First-principles data

(2×2)-O_hcp/Ru(0001) at θ_O = 0.25, C atom (bonded to 2 H, N and C; one of 2 alike) of intact adsorbed SiH3(NEt2), coverage 0.99 per nm² by PBEsol ΔSCF on r2SCAN+rVV10 geometries (remark: its lab check passed, but had no case like this; at best metastable, as a reacted form is lower; the hole is probably overscreened in this small cell) -> C 1s core-level binding energy relative to EF (calibrated against one experimental peak) 285.60 eV
α-Al2O3 (0001) (hydroxylated, bridging OH: 15.3 nm⁻²), surface O atom (bonded to 2 Al, and to Al of the adsorbate; accepting an H bond from O; level with the adsorbate-free surface's top heavy atom) beside the adsorbed product of the step O-H* + AlMe3 → O-AlMe2* + CH4, coverage 0.73 per nm² by PBEsol ΔSCF on r2SCAN+rVV10 geometries (remark: its lab check passed, but had no case like this; the product may have lower forms) -> XPS chemical shift of O 1s from the substrate component -0.11 eV